compound; case; method; remark; increase in Gibbs energy at 25 °C across the pair of points setting the barrier in ωB97M-V [kJ mol⁻¹]
the aqueous cleavage of the Si-Ge bond of SiH2(GeH3)-GeH3 (a cluster model of SiGe) by OH⁻; 4 further explicit waters, etchant at 1 mol/L, associative path; B3LYP-D4/C-PCM; "this method missed its lab check; ωB97M-V's barriers for Ge and SiGe are far above those from measured etch rates"; 62.9
aqueous cleavage of the Si-O bond of Si(OH)3-OSO2OH (a cluster model of SiO2 in sulfuric acid) by H3PO4 with H3O⁺; 3 further explicit waters, etchant at 1 mol/L, its parts already together, associative path; B3LYP-D4/C-PCM; this method missed its lab check; 51.4
the aqueous oxidation of the Si-Si bond of Si(OH)3-Si(SiH3)3 (a cluster model of silicon) by peracetic acid; 3 further explicit waters, etchant at 1 mol/L, multistep oxidation; B3LYP-D4/C-PCM; this method missed its lab check; 69.2
water attack on the SiN_x model cluster SiF3-N(SiH3)2 in the aqueous phase with rupture of the Si–N bond; 4 further explicit waters, in pure water, associative path; B3LYP-D4/C-PCM; "this method missed its lab check; ωB97M-V's Si-N barriers are far below those from measured etch rates"; 29.9
the aqueous cleavage of the Si-O bond of Si(OSiH3)F2-OSiH3 (a cluster model of SiO2) by F⁻; 2 further explicit waters, etchant at 1 mol/L, associative path; B3LYP-D4/C-PCM; this method missed its lab check; 62.4
Si–O bond scission in SiF3-OSi(OH)3, a molecular model of SiO2, via acidic hydrolysis with H3O⁺ in water; 4 further explicit waters, etchant at 1 mol/L, associative path; B3LYP-D4/C-PCM; "this method missed its lab check; probably too high, as the hydronium must stay beside the bond"; 41.3
aqueous etch step in which HF2⁻ breaks the Si-O bond of the Si(CH2Cl)(CH3)2-OSiH3 cluster (a model for a silylated oxide or low-k layer); 3 further explicit waters, etchant at 1 mol/L, associative path; B3LYP-D4/C-PCM; this method missed its lab check; 87.9
OH⁻-mediated Si–Ge bond scission in the SiGe model cluster Si(GeH3)(OH)2-GeH3 in water; 1 further explicit water, etchant at 1 mol/L, associative path; B3LYP-D4/C-PCM; "this method missed its lab check; with so few waters the barrier may be far off; ωB97M-V's barriers for Ge and SiGe are far above those from measured etch rates"; 61.1
Si–O bond scission in Si(OH)2F-OSi(OH)3, a molecular model of SiO2, via acidic hydrolysis with H3O⁺ in water; 6 further explicit waters, etchant at 1 mol/L, associative path; B3LYP-D4/C-PCM; "this method missed its lab check; probably too high, as the hydronium must stay beside the bond"; 48.4